Compound & System & Functional & Remark & Result \\
\hline
m-HfO2(-111) (clean) & reaction Hf(NEtMe)4 → Hf(NEtMe)3* + NEtMe* (dissociative adsorption), 1.31 nm² surface cell & r²SCAN+rVV10 & crowded by its periodic images; the saddle covers only a later part of the step & net charge of the reacting O atom from Bader analysis of the transition state -1.32 e; net charge of the reacting N atom from Bader analysis of the transition state -1.25 e \\
zinc-blende aluminum phosphide & substitutional Si on the Al site & DD-RSH-CAM + a hydrogenic model with r²SCAN's band mass & not converged with the cell's size; this method missed its lab check & (+/0) thermodynamic transition level above the valence band edge 2.44 eV; donor ionization energy (+/0) 0.05 eV \\